DFT results

Calculations on bis(cyclopentadienyl)ruthenium adsorbed on clean NiAl(110) (A = 0.92 nm² per cell) with optB88-vdW//r2SCAN+rVV10 (remark: not checked against measurements) yield a molecular adsorption energy (negative if bound) of -0.72 eV.

Calculations on the complex formed by a substitutional C dopant and a substitutional N dopant (C_Ge–N_Ge) in Ge (germanium) (at the measured lattice, charge -1, atom: N with 3 Ge at 1.94 Å, part of the defect) with PBEsol ΔSCF on r2SCAN geometries (remark: such values missed their lab check; one k-point can split like atoms by about 0.3 eV; less sure, as charge may have moved towards the hole) yield a core-level N 1s binding-energy shift (relative to N on Ge's site at charge -1) of 0.21 eV.

Calculations on the band of the Si-O stretch of O bonded to Hf and Si (mixed with the Hf-O stretch of O bonded to Hf and Si; one mode per cell) at the reacting site after the step O-H* + HfCl4 → O-HfCl3* + HCl on Si(100)-(2×1), with one OH and one H on each dimer, and every OH on the same side of the row (1.2 nm² cell) with r2SCAN+rVV10 (remark: the product may have lower forms) yield a mean length of the stretching bonds of 1.650 Å, a Cartesian force constant between the bond's two atoms (along the bond) of 22.3 eV/Å² and a share of the named motion in the band of 58 %.

Calculations on an extra Na atom in amorphous SrTiO3 (charge +1, mean over cells) with DFT-r2SCAN (remark: not checked against measurements; a learned potential made the glass) yield a barrier to migrate 10 Å from its lowest site of 1.65 eV.

With DFT-PBEsol, we obtain for wurtzite Al0.75Sc0.25N with Ti on 12.5% of the cation sites and compensating vacancies on 4.17% of the cation sites (stress-free, one quasi-random Al28Sc12Ti6N48 cell) (remark: the same calculation in r2SCAN+rVV10 missed its lab check; functionals disagree widely) an electromechanical coupling kt² of 42.6 %.

Calculations on Ti(CH3CH(CH3)O)(NH)(ad) + H(ad) → Ti(NH)(ad) + CH3CH(CH3)OH(ad) (TiN(100) slab, N/Ti termination) with optB88-vdW//rev-vdW-DF2 (remark: the same calculation in rev-vdW-DF2 missed its lab check; the saddle is only one stage's, and another may be higher; DFT didn't follow the whole path) yield an activation barrier from the separately adsorbed reactants of 2.17 eV.

Calculations on Ca-doped m-HfO2 (P21/c), 3.12 cat% Ca, with 1.56% compensating O vacancies (lattice-matched to the polar phase's (001) plane under -1% biaxial strain, own minimum-energy orientation, cation disorder from a single Hf31CaO63 SQS) with HSE06 on r2SCAN+rVV10 geometries (remark: not checked against measurements) yield an energy relative to the polar Pca21 film of -48.6 meV per formula unit.

With ωB97M-V//PBE0-D3(BJ), we obtain for the gas-phase reaction P(iPr)Cl2 → PCl2 + iPr a bond dissociation enthalpy at 298 K of 280.5 kJ/mol, a Gibbs energy of reaction at 298 K and 1 bar of 223 kJ/mol, a Gibbs energy of reaction at 500 K and 1 bar of 184 kJ/mol and a Gibbs energy of reaction at 700 K and 1 bar of 146 kJ/mol.

Calculations on K replacing Al (K_Al) in corundum (aluminum oxide) (defect charge -2, with off-site relaxation of K, no phonon scattering by electrons or holes, mean over crystal directions) with HSE06 (partly with r2SCAN force constants) + T-matrix and Boltzmann transport (remark: the same calculation in r2SCAN missed its lab check on dopants that give free carriers; the defect's scattering is probably a little low) yield a lattice thermal conductivity at 300 K (1e17 defects/cm³) of 37.3 W/(m K), a lattice thermal conductivity at 300 K (1e18 defects/cm³) of 37.2 W/(m K), a lattice thermal conductivity at 300 K (1e19 defects/cm³) of 35.8 W/(m K), a lattice thermal conductivity at 300 K (1e20 defects/cm³) of 28.2 W/(m K) and a lattice thermal conductivity at 300 K (1e21 defects/cm³) of 14.8 W/(m K).

Calculations on a freestanding NW (wire axis ∥ [111], D = 1.73 nm) of Nb (niobium) (Im-3m) (37 atoms per unit cell) with DFT-r2SCAN (remark: magnetic here, unlike the bulk, perhaps spuriously; functionals differ widely on its moments; its moments gain little, and may vanish with more k-points; another spin state competes) yield a density of states at the Fermi level of 1.04 states/(eV atom).

With PBE0-D3(BJ), we obtain for gaseous B(NMe2)2(OH) a dipole moment of 1.51 D, a HOMO energy of -5.93 eV, a calculated HOMO-LUMO gap of 5.66 eV, a zero-point energy of 487.8 kJ/mol, a standard entropy at 298 K of 413 J/(mol K) and a harmonic wavenumber of the strongest infrared band of 1576 cm-1.

With scalar-relativistic PBE0, we obtain for a pair of neutral Rb and Ag atoms in vacuum (for the lowest-energy unrestricted determinant found) (remark: unlike r2SCAN's) a net number of unpaired spins (0.45 Å apart) of 2 and a net number of unpaired spins (0.7 Å apart) of 0.00.